Simulation summary

Within transition-state theory on optB88-vdW//r²SCAN+rVV10 (no better than guessing on published processes), the initial uptake of HfCl4 after the inhibitor 3-hexyne (100 Pa; a layer with a one-molecule gap in each cell wherever it stays) on bare Cu(111) versus methylated amorphous SiO2 (a model of SiOCH), with 2.8 Si-CH3 and 1.4 OH per nm² (precursor at 10 Pa) (remark: r2SCAN+rVV10 missed its lab check on sticking probabilities; first steps on ideal surfaces, not a film's selectivity; one patch of a glass that a learned potential made; the limits are for a further step that takes 1 s or no time; the slab may have a lower form; this approach missed its lab check on selectivity) is found to have a lower bound on log10 of the ratio of uptake rates, Cu(111) to SiOCH, at 150 °C of -8.0, a lower bound on log10 of the ratio of uptake rates, Cu(111) to SiOCH, at 250 °C of -9.0, a lower bound on log10 of the ratio of uptake rates, Cu(111) to SiOCH, at 350 °C of -9.5, an upper estimate of log10 of the uptake rate on Cu(111) relative to SiOCH at 150 °C of 0.1, an upper estimate of log10 of the uptake rate on Cu(111) relative to SiOCH at 250 °C of 0.5 and an upper estimate of log10 of the uptake rate on Cu(111) relative to SiOCH at 350 °C of 1.0.